Calculated properties

compound, symmetry, system, functional, remark, result, observed
BaPbF2Br2, R-3m, -, SevenNet-0 (machine-learned potential), -, G_H 7.29 GPa; Young's modulus E in the Hill approximation 20.32 GPa; elastic modulus C11 52.92 GPa; elastic modulus C12 33.68 GPa; elastic modulus C13 22.28 GPa; elastic modulus C33 35.45 GPa, -
PbAs2Nb2O9, I4/mmm, -, LDA, -, calculated bandgap energy 1.2 eV, -
CoNi3Si4, R3, -, r²SCAN, -, mean density of states in a window of roughly ±0.2 eV centred on E_F 0.265 states/eV per atom, -
Sn3Sb4, P63/m, at 4.5 GPa, GGA-PBEsol, -, mass density 8.072 g/cm³; mean nearest-neighbour (NN) spacing 3.158 Å; first-shell Sn bond distance (max.) 3.241 Å; volume change -11.62 %, -
MgInAlO4, Imma, -, SevenNet-0+D3(BJ) (machine-learned potential), -, G_H 66.08 GPa; Young's modulus E in the Hill approximation 173.5 GPa, -
ordered Ge0.25Si0.75O2, C2, -2.4% uniaxial strain along [100], HSE06@PBE, -, calculated bandgap energy 6.6 eV, -
Pt2Ge, P63/mmc, at 3 GPa, optB86b-vdW, -, calculated bandgap energy 0.0 eV, -
ordered Al0.5Ga0.5N, P4/mmm, +1% uniaxial strain along [110], PBE+D3, -, volume 9 Å3/atom, -
Sc2Ga3AlN6, P2/m, -, SevenNet-l3i5 (machine-learned potential), -, lowest zone-centre optic mode frequency (negative when imaginary) 72.73 cm⁻¹, -
Hf2TaGeO8, Pmm2, at 1.5 GPa, GGA-PBEsol, -, mean density of states in a window of roughly ±0.4 eV centred on E_F 0.176 states/eV per atom, -
4H-SiC, P63mc, started as P63mc, PET-MAD-S 1.6+D3(BJ) (machine-learned potential), -, formation energy per atom -0.4 eV/atom, formation enthalpy -66.6 kJ/mol (4H)
WTiO4, Cmmm, "+2.4% uniaxial strain along [010], other dimensions held", CHGNet 0.3.0 (machine-learned potential), doubtful: it relaxed to a cell whose proportions differ from the given one's by over 8%, elastic strain energy 5.549 meV/atom; applied uniaxial stress (σ > 0 for tension) 6.076 GPa, -
B1 tantalum carbide, -, -, LDA, without LO-TO splitting, highest phonon wavenumber at q = 0 (without LO–TO splitting) 575 cm⁻¹, -
MnRu3Si3, Pnma, -, GGA-PBE, -, cell length a 5.250 Å; lattice parameter b 4.025 Å; c-axis lattice parameter 16.77 Å, -
PbBr2 (lead bromide), P-3m1, -, LDA, -, total energy with respect to the R-3m structure (form 1) -1.51 meV/atom, -
Fe9CoPd2, P4/mmm, -, EAM (force field), -, elastic modulus C44 110.7 GPa; VRH Poisson's ratio 0.326; polycrystalline longitudinal sound velocity 5.573 km s⁻¹; polycrystalline shear wave velocity 2.829 km s⁻¹; elastic Debye temperature θ_D 411.6 K, -